Calculated properties

At the GFN1-xTB (tight binding) level, Ag3LiCl4 (space group I-42m) shows a reciprocal of the direction-averaged inverse hole effective mass of 2.774 mₑ, a VRH shear modulus G of 5.37 GPa, an E_VRH of 15.38 GPa, an elastic modulus C11 of 42.52 GPa, an elastic modulus C12 of 36.31 GPa and an elastic modulus C13 of 35.81 GPa.